First-principles data

With HSE06 hybrid DFT, we obtain for C_{Si}–Pt_{Si} in diamond cubic silicon (charge -1, spin 1/2, about Cs symmetry, nucleus: Si with 4 Si at 2.35 to 2.37 Å, 3.8 Å from the atom with the most spin, mean of 2 alike) (remark: the isotropic part lacks core polarization) a smallest-magnitude principal value of the ²⁹Si hyperfine tensor of -34.8 MHz, an intermediate-magnitude principal value of the ²⁹Si hyperfine tensor of -36.4 MHz and a ²⁹Si A-tensor eigenvalue of greatest magnitude of -46.8 MHz.